Calculated properties

r²SCAN predicts that Sr6AsPSb2 (space group Pmm2, orthorhombic) has a heat of formation of -1.3 eV per atom. r²SCAN gives Sr2PdAg (space group P4/mmm, tetragonal) a heat of formation of -0.4 eV per atom. BEEF-vdW predicts that Au2CuAgGe8P8 (space group P2, monoclinic) (remark: doubtful: it includes the strain energy of another functional's geometry) has a heat of formation of 0.2 eV per atom. r2SCAN+D3(BJ) gives NbSn2Se2S4 (space group C2/m, monoclinic) a heat of formation of -0.7 eV per atom. LDA predicts that InGa2Al2B3P8 (space group P2, monoclinic) (remark: doubtful: it includes the strain energy of another functional's geometry) has a heat of formation of -0.2 eV per atom. MACE-MPA-0 (machine-learned potential) gives USSe (space group Pnma, orthorhombic) a heat of formation of -1.3 eV per atom. PET-OMat-S (machine-learned potential) gives Lu2Cu2SrPbSe6 (space group Amm2) a heat of formation of -1.3 eV per atom. AM05 predicts that Ta4NbW11 (space group P-4m2, tetragonal) (remark: doubtful: it includes the strain energy of another functional's geometry) has a heat of formation of -0.1 eV per atom. LDA predicts that NaCdPS4 (space group I-4) (remark: doubtful: it includes the strain energy of another functional's geometry) has a heat of formation of -0.7 eV per atom. HSE06 gives La2FeCoO6 (space group R-3, rhombohedral) a heat of formation of -2.6 eV per atom. vdW-DF3-opt1 gives SrMgZnGa2 (space group I-4m2, tetragonal) (remark: doubtful: it includes the strain energy of another functional's geometry) a heat of formation of -0.4 eV per atom. r²SCAN predicts that Ti2RuNiBi2 (space group I-42d, tetragonal) has a heat of formation of -0.4 eV per atom. SevenNet-0 (machine-learned potential) gives TlFeBr4 (space group Pnna, orthorhombic) (remark: not the ground state) a heat of formation of -0.8 eV per atom. TM gives SrIr2As2 (space group I4/mmm, tetragonal) (remark: doubtful: it includes the strain energy of another functional's geometry) a heat of formation of -0.6 eV per atom. r²SCAN gives Ta2MoFe (space group Fm-3m, cubic) a heat of formation of -0.1 eV per atom. SCAN+rVV10 predicts that an atomically thin sheet of MgV2Cl6 (space group C2/m, monoclinic) (1-layer) (remark: not the ground state; doubtful: it includes the strain energy of another functional's geometry) has a heat of formation of -1.9 eV per atom. r2SCAN+D3(BJ) gives Pt2STe3 (space group C2/m, monoclinic) a heat of formation of -0.4 eV per atom. MS-PBEl gives RhSbO4 (space group P21/c) (remark: doubtful: it includes the strain energy of another functional's geometry) a heat of formation of -1.1 eV per atom. r²SCAN predicts that Sr3Au2Sn4 (space group C2/m) has a heat of formation of -0.7 eV per atom. LDA gives an atomically thin sheet of Ta2CSb2 (space group R-3m, rhombohedral) (1-layer) (remark: doubtful: it includes the strain energy of another functional's geometry) a heat of formation of -0.3 eV per atom. HSE06 predicts that Co7IrGe8 (space group R3, rhombohedral) (remark: doubtful: it includes the strain energy of another functional's geometry) has a heat of formation of 0.0 eV per atom. HSE06 gives Sr8N4O (space group F-43m, cubic) (remark: doubtful: it includes the strain energy of another functional's geometry) a heat of formation of -0.8 eV per atom. HSE06 predicts that MnPdTe4 (space group C2/m) (remark: doubtful: it includes the strain energy of another functional's geometry) has a heat of formation of -0.3 eV per atom. r2SCAN+D3(BJ) predicts that MgCd2ZnO4 (space group Cm) has a heat of formation of -1.7 eV per atom. PBEsol predicts that Pd3InSn (space group C2/m) has a heat of formation of -0.5 eV per atom. r2SCAN-L gives Ti5Fe4Ga (space group P4/mmm) (remark: doubtful: it includes the strain energy of another functional's geometry) a heat of formation of -0.4 eV per atom. r²SCAN gives an atomically thin sheet of TiMo2S5Se (space group Cm, monoclinic) (1-layer) (remark: doubtful: it includes the strain energy of another functional's geometry) a heat of formation of -1.0 eV per atom. HSE06 predicts that Sc2ZrIn (space group I4/mmm, tetragonal) (remark: doubtful: it includes the strain energy of another functional's geometry) has a heat of formation of -0.2 eV per atom. rMS-RPBEl gives NdCo2B2 (space group I4/mmm, tetragonal) (remark: doubtful: it includes the strain energy of another functional's geometry) a heat of formation of -0.4 eV per atom. mBEEF predicts that HfNbPt2Ge2 (space group Pmn2_1, orthorhombic) (remark: doubtful: it includes the strain energy of another functional's geometry) has a heat of formation of -0.8 eV per atom. PBEsol predicts that MgBeCd4Zn2Te8 (space group Cm, monoclinic) has a heat of formation of -0.4 eV per atom. PET-OMat-S+D3(BJ) (machine-learned potential) predicts that a sheet of InGaSe2 (space group P3m1) (1 layer) has a heat of formation of -0.4 eV per atom.